Calculated properties

PBEsol gives the (100) surface of WPtNi2 [I-4m2] (7.3 Å film) an E_surf of 2.94 J/m².

HISS gives the (11-20) surface of dhcp FeH [P63/mmc] (6.5 Å film) a work function Φ of 3.62 eV.

LDA predicts that Zn replacing Pd (Zn_{Pd}) in tetragonal PtPdCu6 [P4/mmm] (1 in every 4 substituted) (remark: doubtful: it includes the strain energy of another functional's geometry) has a substitutional energy of -0.29 eV.

HSEsol gives the tetragonal GeSi3(100) surface [P-4m2] (H-passivated thin film, t = 13.6 Å) a theoretical band gap of 1.44 eV.

r2SCAN+D3(BJ) gives a neutral Ti antisite on the Te site (Ti_{Te}) (site 6 of 7) in trigonal Zr3TiSeTe7 [P3m1] (cell size N_atoms = 36) a density of states within about 0.4 eV of the Fermi energy of 0.574 states/eV per atom.

r²SCAN gives Co replacing Ru (Co_{Ru}) in tetragonal RuIr3 [I4/mmm] (1 in every 8 substituted) (remark: doubtful) a substitutional energy of 0.14 eV.

HSE06 gives S replacing O (S_{O}) (site 1 of 2) in rhombohedral Mn2InTaO6 [R3] (1 in every 24 substituted) (remark: doubtful: it includes the strain energy of another functional's geometry) a substitutional energy of 3.38 eV.

HSE06 predicts that the (001) surface of Au8InSn2 [C2/m] (19.3 Å film) (remark: doubtful: the cells may differ in a second way, such as a distortion that only some of them made, so their differences needn't come from the stated change) has a density of states within about 0.2 eV of the Fermi energy of 0.314 states/eV per atom.

HSE06 gives the rhombohedral BaCoF6(11-20) surface [R-3m] (3.6 Å slab) a theoretical band gap of 3.05 eV.

PBEsol gives the (100) face of tetragonal cesium uranate (Cs2UO4) [I4/mmm] (6.5 Å slab) an E_surf of 0.52 J/m².

MS0 gives a neutral Li antisite on the La site (Li_{La}) in monoclinic LiLa2ReO6 [P2_1/c] (cell size N_atoms = 40) a total magnetization of the cell of 6.002 μB and a largest on-site spin moment of 1.443 μB.

r²SCAN predicts that the cubic FrRbMnF6(110) surface [F-43m] (6.3 Å slab) has a magnetic moment of 0.33 Bohr magnetons per atom.

PBEsol gives the neutral Cu interstitial (Cu_{i}) in trigonal In2Al4P5Sb [P3m1] (cell size N_atoms = 36) a largest on-site spin moment of 0.074 μB.

PBEsol predicts that a neutral Ti vacancy (V_{Ti}) in tetragonal TiNb2Pt [P4_2/mmc] (cell size N_atoms = 32) has a density of states within about 0.4 eV of the Fermi energy of 0.949 states/eV per atom.

BEEF-vdW gives the tetragonal YPd5Al2(100) surface [I4/mmm] (8.2 Å slab) (remark: doubtful) a density of states within about 0.2 eV of the Fermi energy of 0.402 states/eV per atom.

r2SCAN+SOC predicts that a neutral Se vacancy (site 2 of 3) in TaMo2S3Se3 [Cm] (27-atom cell) has a density of states within about 0.4 eV of the Fermi energy of 0.372 states/eV per atom.

OFR2 predicts that FePt [C2/m] has a theoretical band gap of 0.00 eV. Experiment gives FePt (P4/mmm) a band gap of 0 eV (metallic, no gap).

HSE03 gives the tetragonal CdZn4O5(100) surface [I-4] (14.7 Å slab) an electron affinity χ of 4.74 eV.

r²SCAN predicts that S replacing Br (S_{Br}) in orthorhombic Li4CuNBr2 [Immm] (1 in every 10 substituted) has a substitutional energy of 0.43 eV.

r²SCAN gives the (001) surface of NiAuSn4 [P21/c] (9.9 Å film) a nearest-neighbor distance averaged over all atoms of 2.619 Å, a geometric slab thickness excluding atomic radii of 7.659 Å and a minimum atomic pair distance r_min of 2.496 Å.

PBEsol predicts that Ge5S2Se2Te [R3m] has an atomic volume of 21.7 Å³ per atom.

HISS predicts that orthorhombic Sc2Mn2PbSi [Imma] has a magnetic moment of 1.29 Bohr magnetons per atom.

PBEsol predicts that monoclinic Mn4OsSi [P2/m] (remark: doubtful: it relaxed to a cell whose proportions differ from the given one's by over 8%) has an atomic volume of 11.5 Å³ per atom.

r²SCAN predicts that S replacing O (S_{O}) (site 3 of 4) in orthorhombic LiHZnCO4 [Pmn2_1] (1 in every 16 substituted) has a theoretical largest eigenvalue gap in the neighborhood of the Fermi level of 4.133 eV and a theoretical HOMO-LUMO energy gap ΔEHL of 4.133 eV.

PBEsol gives the (010) surface of Rh6CuAl5 [Cmmm] (18.8 Å film) a density of states within about 0.2 eV of the Fermi energy of 0.387 states/eV per atom.

r2SCAN+rVV10 gives Ti replacing Mo (Ti_{Mo}) in 2H-molybdenum ditelluride (1 in every 8 substituted) a theoretical largest eigenvalue gap in the neighborhood of the Fermi level of 0.574 eV and a theoretical HOMO-LUMO energy gap ΔEHL of 0.050 eV. As measured, undoped MoTe2 (2H, P63/mmc) has a band gap of 1.0 eV.

r2SCAN+rVV10 predicts that the (100) surface of TiV3 [P4/nmm] (6.0 Å film) has a work function Φ of 3.70 eV.

PBEsol gives monoclinic LuBiO4 [P2_1/c] (remark: doubtful) a hole effective mass (harmonic mean over directions) of 3.783 m_e.

EAM (force field) predicts that tetragonal Ti4CuNi [P4/mmm] (remark: doubtful: it relaxed to a cell whose proportions differ from the given one's by over 8%) has a compression modulus of 114 GPa.

PBEsol+DMFT gives Ir substituting for Pt (site 2 of 3) in Fe2Pt5Ni3 [P4/mmm] (20% Ir) a largest paramagnetic-state d-shell local moment at long times of 2.676 μB and a max. instantaneous d moment of 2.892 μB.

r²SCAN predicts that a neutral Yb vacancy (V_{Yb}) in anti-Th3P4-type Yb4As3 (28-atom host supercell, Yb-rich regime) has an energy of formation of 4.46 eV.

r2SCANh predicts that Br replacing S (Br_{S}) in monoclinic RbAuZnS2 [C2/m] (1 in every 12 substituted) has a theoretical largest eigenvalue gap in the neighborhood of the Fermi level of 1.024 eV, a theoretical HOMO-LUMO energy gap ΔEHL of 0.964 eV, a total magnetization of the cell of 1 μB and a largest on-site spin moment of 0.195 μB.